First-principles data

Q: What does RPBE//r2SCAN+rVV10 give for the reaction N-H* + ZrCl4 → N-ZrCl3* + HCl (first ligand exchange) on NH2-terminated α-cristobalite SiO2(101) (4.9 groups per nm²) (A_cell = 1.63 nm²) (remark: r2SCAN+rVV10 missed its lab check on barriers; the surface is metastable, as it has a lower form)?
A: The forward barrier from the adsorbed state is 1.11 eV, the transition-state energy relative to the separated reactants is 1.07 eV, the activation barrier for the reverse reaction, starting from the adsorbed products is 0.16 eV and the effective barrier with desorption included (largest climb from any state to a later one along the reaction path) is 1.11 eV.

Task: estimate the optB88-vdW//r2SCAN+rVV10 result for the reaction OctSH → C8H17S* + H* (by S-H scission, opening one of the surface's Si-N bonds; OctSH = 1-octanethiol) on amorphous Si3N4 film surface with NH2 and NH site densities of 4.3 and 4.3 nm⁻², respectively (in-plane cell area 2.33 nm²) (remark: r2SCAN+rVV10 missed its lab check on barriers; its edge-sharing tetrahedra may be unusually reactive; one patch of a glass that a learned potential made; the slab has a lower form).
Answer: activation energy Ea referenced to the adsorbed state 1.03 eV and transition-state energy relative to the separated reactants -0.20 eV

Task: estimate the optB88-vdW//r2SCAN+rVV10 result for the reaction aniline → NHPh* + H* (by N-H scission) on clean (100) facet of Cu (in-plane cell area 1.01 nm²) (remark: r2SCAN+rVV10 missed its lab check on barriers).
Answer: activation energy Ea referenced to the adsorbed state 1.21 eV and transition-state energy relative to the separated reactants 0.30 eV

Q: What does rev-vdW-DF2//r2SCAN+rVV10 give for the reaction Si2H5* + H* → SiH2* + SiH4(g) (elimination from an adsorbed fragment; the group's SiH3 leaves with the other site's H, and its Si atom bonds to that site) at two bonded surface atoms (Ge-Si2H5 and Ge-H) on otherwise H-terminated Si(110) (A_cell = 1.25 nm²) (remark: not checked against measurements; a lower path may exist)?
A: The reaction barrier is 2.38 eV and the activation barrier for the reverse reaction, starting from the adsorbed products is 1.06 eV.

Task: estimate the RPBE//r2SCAN+rVV10 result for the ligand transfer F* + Hacac → acac* + HF, which hands acac to a top Mg atom (originally bonded to 5 F) on MgF2(110) facet (1.58 nm² slab cell) (remark: r2SCAN+rVV10 missed its lab check on barriers; a lower path may exist; no saddle was found; the product has a lower form).
Answer: activation energy Ea, referenced to the adsorbed state 1.71 eV

Task: estimate the rev-vdW-DF2//r2SCAN+rVV10 result for the etch step (*Ge)2(*GeCl)GeCl + H2O(g) → (*Ge)2(*GeCl)Ge(OH) + HCl(g) (H2O replacing Cl) on Cl-Ge(100) surface (2×1, 1 Cl on each dimer atom) (A_cell = 1.28 nm²) (remark: r2SCAN+rVV10 missed its lab check on barriers).
Answer: forward barrier from the adsorbed state 0.79 eV, transition-state energy relative to the separated reactants 0.26 eV, Ea,rev (from adsorbed products) -0.03 eV and effective barrier (largest energy rise from an earlier to a later state along the pathway, including desorption) 1.10 eV

Task: estimate the HSE06-D3(BJ)//r2SCAN+rVV10 result for the reaction O-H* + Hf(NMe2)4 → O-Hf(NMe2)3* + HNMe2 (first ligand exchange) on amorphous InGaZnO4 with 6.9 OH per nm² (1.16 nm² cell) (remark: r2SCAN+rVV10 missed its lab check on barriers; a barrierless path may exist; a higher saddle may lie on the way; a lower path may exist; a more strongly bound state lies off this path; one patch of a glass that a learned potential made).
Answer: Ea (relative to the adsorbed state) 0.45 eV

Task: estimate the optB88-vdW//r2SCAN+rVV10 result for the reaction SiH3(nBu) → C4H11Si* + H* (by C-H scission, with the H going to the surface's N; SiH3(nBu) = butylsilane) on bare TiN(100) (1.16 nm² cell) (remark: r2SCAN+rVV10 missed its lab check on barriers).
Answer: activation energy Ea referenced to the adsorbed state 1.56 eV and transition-state energy relative to the separated reactants 0.56 eV

Q: What does HSE06-D3(BJ)//r2SCAN+rVV10 with a CCSD(T) cluster correction give for the etch step (*Si)SiH3 + *Si-H → *Si-*Si + SiH4(g), where the two that stay were already bonded before the step (SiH4 leaving, with a neighbour's H; once the site has reacted with 2 H2) on Si(100)-(2×1) slab fully H-capped at the dimers, one H per dimer atom (1.18 nm² slab cell) (remark: r2SCAN+rVV10 missed its lab check on barriers; a lower path may exist)?
A: The kinetic barrier is 2.17 eV and the reverse activation barrier relative to the adsorbed products is 0.42 eV.

Task: estimate the HSE06-D3(BJ)//r2SCAN+rVV10 result for the reaction SiPh(OMe)3 → SiPh(OMe)2* + OMe* (SiPh(OMe)3 = trimethoxy(phenyl)silane) on amorphous HfO2 with 6.7×10¹⁴ OH/cm² (in-plane cell area 1.19 nm²) (remark: r2SCAN+rVV10 missed its lab check on barriers; a lower path may exist; a proton moves first, over the path's highest saddle; includes a surface proton's move; one patch of a glass that a learned potential made; other bonds change too).
Answer: activation energy Ea referenced to the adsorbed state 0.07 eV

Q: What does optB88-vdW//r2SCAN+rVV10 give for the reaction N-H* + MoO2Cl2 → N-MoO2Cl* + HCl on AlN(0001) with 0.75 ML NH2 + 0.25 ML NH3 on the surface Al atoms (in-plane cell area 1.00 nm²) (remark: r2SCAN+rVV10 missed its lab check on barriers; a higher saddle may lie on the way; a lower path may exist; includes a surface proton's move; other bonds change too; the polar slab has an unscreened field; the saddle may be that of another motion)?
A: The activation energy Ea referenced to the adsorbed state is 0.65 eV.

Task: estimate the optB88-vdW//r2SCAN+rVV10 result for the reaction Hf(NEtMe)4 → C12H31HfN4* + H* (by C-H scission; Hf(NEtMe)4 = tetrakis(ethylmethylamido)hafnium) on bare Mo(110) (1.12 nm² cell) (remark: r2SCAN+rVV10 missed its lab check on barriers; crowded by its periodic images).
Answer: activation energy Ea referenced to the adsorbed state 0.51 eV and transition-state energy relative to the separated reactants -2.72 eV

Q: What does RPBE//r2SCAN+rVV10 give for the reaction GaH(g) + NH2* → NH(GaH2)* (insertion in a surface bond) at a surface In atom on otherwise H-terminated InN(0001) (75% H coverage of the top-layer atoms, H bonded to a neighbouring In, lateral cell area 1.30 nm²) (remark: not checked against measurements; a lower path may exist; the surface rearranged as it relaxed)?
A: The Ea (relative to the adsorbed state) is 2.55 eV, the transition-state energy relative to the separated reactants is 0.42 eV and the activation energy of the reverse reaction is 1.40 eV.

Task: estimate the r2SCAN+rVV10 result for the reaction NH3(g) + C2H5* → NH2* + C2H6(g) (exchange with a surface group; the molecule's H atom bonds to the surface group's C atom, and the rest of the molecule stays on the surface) at a surface Ga atom on otherwise H-terminated GaN(0001) (75% H coverage of the top-layer atoms, H bonded to a neighbouring Ga, lateral cell area 1.05 nm²) (remark: not checked against measurements).
Answer: Ea (relative to the adsorbed state) 1.84 eV, transition-state energy relative to the separated reactants -0.08 eV and Ea,rev (from adsorbed products) 1.05 eV

Task: estimate the r2SCAN+rVV10 result for the ligand transfer F* + BBr3 → Br* + BFBr2, which hands Br to a top Al atom (originally bonded to 5 F) on alpha-AlF3 (01-12), 5-fold coordinated site (1.92 nm² slab cell) (remark: this method missed its lab check on barriers; a lower path may exist).
Answer: activation energy Ea, referenced to the adsorbed state 0.58 eV, transition-state energy relative to the separated reactants -0.56 eV and reverse activation barrier relative to the adsorbed products 0.79 eV